Compound; Symmetry; Functional; Result
NaSnCl3; R3c; r2SCAN meta-GGA; net magnetic moment μ 0.00 μ_B/atom
ScPt3B; P4mm; DFT (PBEsol); calculated E_g 0.00 eV
KBa3Ti2Ta2O12; P-4m2; r2SCAN meta-GGA; incompressibility 183 GPa
Mg3VS4; P6_3/mmc; r2SCAN+rVV10; incompressibility 86 GPa